DFT results

Calculations on monoclinic SrCrF₆(010) [No. 12] (2 F termination above SrCrF₂) with r²SCAN+U yield an outward shift δz of outer F atoms with respect to mid-slab of 0.04 Å.

Calculations on a phosphorus-on-sulfur substitution (P_S) in 8H-zinc monosulfide (Wyckoff site 2b, x = 1/3, y = 2/3, z = 0.22) with r²SCAN with HSE06 band edges yield a number of unpaired electrons per defect of charge +1 of 0.00, a number of unpaired electrons per defect of charge 0 of 1 and a number of unpaired electrons per defect of charge -1 of 0.00.

With hybrid DFT (HSE06), we obtain for a random solid solution of CuRh₀.₅In₀.₅O₂ [No. 166] a calculated band gap of 2.47 eV.

With r²SCAN with HSE06 band edges, we obtain for a nitrogen-on-oxygen substitution (N_O) in monoclinic La₄Al₂O₉ [No. 14] (at (0.06, 0.74, 0.88) on a 4e lattice site) a triple donor level (3+/2+) above Ev of 1.16 eV, a triple donor level (3+/2+) below Ec of 4.55 eV, an acceptor level (0/−) above Ev of 2.24 eV and an acceptor level (0/−) below Ec of 3.47 eV.

Calculations on interstitial O in γ-Y2Si2O7 [P21/c] with hybrid DFT (HSE06) yield a double donor level (2+/+) above Ev of 0.62 eV, a double donor level (2+/+) below Ec of 6.10 eV, a donor level (+/0) above Ev of 0.98 eV, a donor level (+/0) below Ec of 5.74 eV, a transition level (0/2−) above Ev of 2.90 eV and a transition level (0/2−) below Ec of 3.82 eV.

With hybrid DFT (HSE06), we obtain for carbon diffusing interstitially in orthorhombic yttrium(III) fluoride [No. 62] (q = -2, unpaired electrons: 2) a migration barrier height along [0 0 1] of 0.87 eV.

With r²SCAN+rVV10, we obtain for orthorhombic Au₂SiS₃ [No. 58] an exfoliation energy (E_exf) of 18.1 meV Å⁻², an E_exfoliation of 70 meV per atom and a single-layer ionization energy (IE) of 5.72 eV.

With r²SCAN with HSE06 band edges, we obtain for a fluorine-on-sulfur substitution (F_S) in tetragonal Cu₂MgTiS₄ [No. 121] (remark: further charges may be stable) a donor level (+/0) above Ev of 1.57 eV and a donor level (+/0) below Ec of 0.38 eV.

Calculations on a lithium-on-calcium substitution (Li_Ca) in rhombohedral Ca₄NiO₆ [No. 167] (6a site at (0, 0, 0.25)) with hybrid DFT (HSE06) yield a transition level (+/−) above Ev of 0.83 eV and a transition level (+/−) below Ec of 2.21 eV.

Calculations on the barium vacancy (V_Ba) in orthorhombic BaAg₂SnSe₄ [No. 23] with r²SCAN+rVV10 with HSE06 band edges yield an acceptor level (0/−) above Ev of 0.03 eV, an acceptor level (0/−) below Ec of 0.83 eV, a double acceptor level (−/2−) above Ev of 0.13 eV and a double acceptor level (−/2−) below Ec of 0.74 eV.

With DFT (r2SCAN), we obtain for the (111) surface of Ba2RuH6 [Fm-3m] (ending in Ba over 3 H) a specific surface energy of 0.44 J m-2.

Calculations on cubic Sr₂Ir(111) [No. 225] (Sr termination above Ir) with DFT (r2SCAN) yield a WF of 2.38 eV.

Calculations on Eu on Pr's site in NaPrO2 [I41/amd] with r²SCAN with HSE06 band edges yield a luminescence band width at room temperature for capture of a hole by the defect with charge -1 of 0.62 eV.

Calculations on a silicon-on-boron substitution (Si_B) in monoclinic K₃BAs₂ [No. 15] (at the chemical potential limit most favorable to the defect) with r²SCAN+rVV10 with HSE06 band edges yield a midgap formation energy of 1.51 eV.

With r²SCAN with HSE06 band edges, we obtain for a nitrogen-on-sulfur substitution (N_S) in monoclinic Cu₂In₂SeS₃ [No. 5] (Wyck. 2b, frac. coords. 0 0.21 0.5) an acceptor level (0/−) above Ev of 0.18 eV and an acceptor level (0/−) below Ec of 0.91 eV.

Calculations on tetragonal MnFeSe₂ [No. 115] with r²SCAN+rVV10 yield an interlayer spacing in the crystal of 5.51 Å and a shortest distance between atoms in adjacent layers of 3.81 Å.

With DFT (r2SCAN), we obtain for hexagonal LaCuSn(0001) [No. 194] (a half-occupied layer of La termination above CuSn) a WF of 1.79 eV.

With r²SCAN with HSE06 band edges, we obtain for a sulfur antisite on the germanium site (S_Ge) in olivine-type Mg₂GeS₄ a 300 K emission peak width (FWHM) for capture of a CBM electron by the +2 charge state of 0.58 eV.

With r²SCAN with HSE06 band edges, we obtain for a lithium-on-zinc substitution (Li_Zn) in triclinic RbZn₂(HPO₄)(PO₄) [No. 2] (2i site, fractional coordinates 0.31, 0.39, 0.89, growth regime where this defect forms most readily) (remark: further charges may be stable) a midgap formation energy of 0.28 eV.

Calculations on the (110) surface of Ca4AsNSe [I4mm] (ending in half a plane of Ca over Ca2AsNSe) with DFT (r2SCAN) yield a surface LUMO depth below the bulk conduction band minimum of 0.14 eV and a mean in-plane tensile surface stress of 0.5 N/m.

With r²SCAN+rVV10 with HSE06 band edges, we obtain for an iodine-on-selenium substitution (I_Se) in triclinic Rb₃GePSe₇ [No. 2] (2i site, fractional coordinates 0.47, 0.48, 0.7, growth regime where this defect forms most readily) a midgap formation energy of 1.36 eV.

Calculations on a neutral Mg vacancy in Mg3ZnO4 [Cm] (site 2a at 0.25 0 0.92, Mg-rich) with DFT (r2SCAN) yield an unrelaxed E_form of 9.73 eV and a change in total magnetization of 2 Bohr magnetons.

With DFT (r2SCAN), we obtain for monoclinic RbSbO₂(110) [No. 15] (Rb termination above O, from the bulk band edges) an EA of 0.77 eV.

Calculations on orthorhombic CdBeS₂(100) [No. 26] (CdS termination above BeS, from the bulk band edges) with hybrid DFT (HSE06) yield an EA of 2.77 eV.